Calculated properties

| crystal | case | theory | result |
|---|---|---|---|
| first saddle point for HF₂⁻-driven Al-N bond cleavage in Al(OH)₂(H₂O)-NHAl(OH)₂(H₂O), a cluster model for AlN, with the NH₄⁺ cation, in aqueous solution | 3 further explicit waters, etchant at 1 mol/L, its parts already together, a path on which the metal first binds the new group; at this point: Al-F forms | ωB97M-V/SMD//B3LYP-D4 | Al-N Wiberg bond order (bond to the leaving group) 0.46; intrinsic atomic orbital charge on the central Al 1.49 e; intrinsic atomic orbital charge on the leaving N -1.04 e; Al-F Wiberg bond order (forming bond) 0.14 |
| second reaction intermediate of aqueous-phase cleavage of Al(NH₂)₂(NH₃)-NHAl(NH₂)₂(NH₃), an AlN cluster model, at the Al-N bond by the F⁻ anion | 3 further explicit waters, etchant at 1 mol/L, a path on which the metal first binds the new group; at this point: with the bond whole and a new group other than water on the metal | ωB97M-V/SMD//B3LYP-D4 | Al-N Wiberg bond order (bond to the leaving group) 0.35; intrinsic atomic orbital charge on the central Al 1.38 e; intrinsic atomic orbital charge on the leaving N -1.02 e |
| intermediate that forms as HF cleaves the Al–N bond of an aqueous Al(OH)₂(H₂O)-NH₂ cluster representing AlN | 3 further explicit waters, etchant at 1 mol/L, a path on which the metal first binds the new group; at this point: with the bond whole and a new group other than water on the metal | ωB97M-V/SMD//B3LYP-D4 | Al-N Wiberg bond order (bond to the leaving group) 0.35; intrinsic atomic orbital charge on the central Al 1.52 e; intrinsic atomic orbital charge on the leaving N -0.80 e; Al-F Wiberg bond order (new bond) 0.52 |